{"compound": "ruthenium (Ru)", "space_group": "P6_3/mmc, no. 194", "system": "H bound to a monovacancy, H coordination: 3 Ru, incl. E_f(vacancy), H source: H2 gas", "method": "PBEsol on rescaled r2SCAN geometries", "remark": "not checked against measurements", "solution energy without ZPE correction [eV]": 2.63, "dissolution energy with r2SCAN zero-point correction [eV]": 2.68}
{"compound": "H interstitial in amorphous Ga-Zn-O (Ga:Zn = 1:2)", "system": "Fermi energy at EC, chemical potential set by ½H2", "method": "HSE06 (relaxed in HSE06)", "remark": "a learned potential made the glass; not checked against measurements", "standard deviation across samples of the minimum formation energy over all sites, charge +1 [eV]": 0.22, "standard deviation among samples of the energy of formation at the energetically most favourable site for charge -1, considering only hydridic H at charge -1 [eV]": 0.26}